First-principles data

orthorhombic AlYC (space group Cmcm); TASK; density of states within about 0.4 eV of the Fermi level 0.112 states/eV per atom
cubic PtRb$_2$H$_6$(110) (space group Fm$\bar{3}$m), 11.9 Å film; r2SCAN; calculated band gap 4.34 eV
cubic AlCoMn$_2$ (space group F$\bar{4}$3m), Cd$_\text{Mn}$ defect (next to 4 Co and 4 Mn), 1 in 16; PBEsol (remark: doubtful); substitution energy 2.23 eV
Sr3PdP4 (space group Immm), Ca substituting for Sr (8-fold site), 1 in 12; LDA; density of states within about 0.4 eV of the Fermi level 0.322 states/eV per atom
monoclinic MnZnY$_2$O$_6$ (space group C2/m), Fe$_\text{Mn}$ defect, 1 in 4; PBEsol; substitution energy 1.82 eV
cubic KTO (space group Pm$\bar{3}$m), Al$_\text{Ta}$ defect, 1 in 8; LAK; net spin moment of the cell 2 μB; largest spin moment on one atom 0.215 μB
hexagonal tungsten dinitride(11$\bar{2}$0) (space group P6$_4$22), 6.8 Å film; HISS+SOC (remark: doubtful: so small a gap may close between the k-points); calculated band gap 0.09 eV
PtNi, (001)-oriented film, about 8 Å thick, with Co for the outermost Ni; HSE06; calculated band gap 0.00 eV
hexagonal Pd$_6$BaSb$_4$ (space group P$\bar{6}$m2), neutral Sb$_\text{Pd}$ defect (6-fold site), 33-atom cell; PBEsol; density of states within about 0.4 eV of the Fermi level 0.411 states/eV per atom
tetragonal zinc gallium selenide (space group P$\bar{4}$2m), Bi$_\text{Se}$ defect, 1 in 16; r²SCAN+rVV10; net spin moment of the cell 1 μB; largest spin moment on one atom 0.276 μB
AgGa3As2Se2 (space group P-4m2), In substituting for Ga (next to 2 As and 2 Se), 1 in 12; PBEsol; substitution energy 0.24 eV
tetragonal PtNi$_3$Fe$_4$ (space group I4/mmm); RPA@PBEsol (remark: doubtful: it includes the strain energy of another functional's geometry); energy of mixing from FePt and FeNi in the P4/mmm structure 12.93 meV/atom
orthorhombic Pd$_5$Te(100) (space group Cmmm), 8.1 Å film; r²SCAN+SOC (remark: doubtful: it includes the strain energy of another functional's geometry); surface energy 1.22 J/m2
Heusler SnRu$_2$Zr, In$_\text{Sn}$ defect, 1 in 8; HSE06; density of states within about 0.4 eV of the Fermi level 0.123 states/eV per atom
chalcopyrite ZnSnP2 (space group I-42d), Zr substituting for Sn, 1 in 8; LDA (remark: doubtful: it includes the strain energy of another functional's geometry); substitution energy -0.64 eV
rhombohedral Al$_2$Ga$_5$As$_6$Sb (space group R3m), Mg$_\text{Al}$ defect (next to 4 As), 1 in 6; BEEF-vdW (remark: doubtful: it includes the strain energy of another functional's geometry); substitution energy 0.45 eV
rhombohedral AlZnAsS(11$\bar{2}$0) (space group R3m), 7.8 Å film; PBEsol; surface energy 0.61 J/m2
orthorhombic NiCo$_3$Fe$_4$B$_4$ (space group Amm2), Ru$_\text{Fe}$ defect (site 2 of 3), 1 in 12; HSE06 (remark: doubtful: the cell isn't fully relaxed); density of states within about 0.4 eV of the Fermi level 0.264 states/eV per atom; spin polarisation near the Fermi level -8.58 %; net spin moment of the cell 47.58 μB; largest spin moment on one atom 3.115 μB
Nb2B (space group Pnnm); r2SCAN; lattice constant a 5.130 Å; lattice constant b 5.476 Å; lattice constant c 3.193 Å; density 7.281 g/cm³; mean distance to the nearest neighbour 2.240 Å; mean distance from B to its 6 nearest neighbours 2.253 Å
Y2PtTe (space group R3m), (11-20) surface, 10.3 Å film; r2SCAN; mean distance to the nearest neighbour 2.820 Å; distance between the film's outermost nuclei 8.810 Å; shortest distance between two atoms 2.665 Å
monoclinic ordered In$_{0.5}$Ga$_{0.5}$S$_{0.25}$Se$_{0.75}$ (space group Pm), atomically thin sheet, 2 layers; r2SCAN; calculated band gap 1.67 eV
monoclinic ZnBeI$_4$ (space group C2), Se$_\text{I}$ defect, 1 in 24; rVV10 (remark: doubtful: it relaxed to a cell whose proportions differ from the given one's by over 8%); net spin moment of the cell 1 μB; largest spin moment on one atom 0.361 μB
monoclinic AlGa$_6$As$_4$Sb$_3$ (space group Cm), neutral V$_\text{As}$ defect (site 3 of 4), 42-atom cell, from the pure elements; HSE06 (remark: doubtful: it includes the strain energy of another functional's geometry); defect formation energy 3.61 eV
CdSnAsSb (space group R3m), (11-20) surface, 8.9 Å film; r2SCAN; electron affinity 4.41 eV
rhombohedral Na$_2$RbAsCl$_6$ (space group R$\bar{3}$); LAK (remark: doubtful: it includes the strain energy of another functional's geometry); energy of formation -1.64 eV/atom
monoclinic Nb$_3$CN$_2$(110) (space group P2$_1$), 8.8 Å film; r2SCAN; mean distance to the nearest neighbour 2.108 Å; distance between the film's outermost nuclei 8.126 Å; shortest distance between two atoms 1.987 Å
TaSi6C7 (space group R3m), N substituting for C (site 2 of 7), 14.3% N; mBEEF; density of states within about 0.4 eV of the Fermi level 0.157 states/eV per atom
NbW3S6Se2 (space group Imm2), neutral W vacancy (next to 3 S and 3 Se), 24-atom cell; r²SCAN+D3(BJ); mean outward shift of the defect site's first shell of neighbours 0.042 Å; largest shift of a host atom 0.418 Å
CaPdAu (space group C2/m); HSE06; density of states within about 0.4 eV of the Fermi level 0.282 states/eV per atom
orthorhombic InAuPt$_2$La$_3$Mg$_2$(010) (space group Amm2), 13.2 Å film; r2SCAN; surface energy 1.15 J/m2
tetragonal AuPdLaGe$_2$ (space group P4/nmm); r²SCAN+SOC; density of states within about 0.2 eV of the Fermi level 0.381 states/eV per atom
trigonal VMoS$_3$Se (space group P3m1), W$_\text{V}$ defect (next to 6 S), 1 in 6; HSE06+D3(BJ); density of states within about 0.4 eV of the Fermi level 0.078 states/eV per atom; spin polarisation near the Fermi level -51.85 %; largest spin moment on one atom 1.026 μB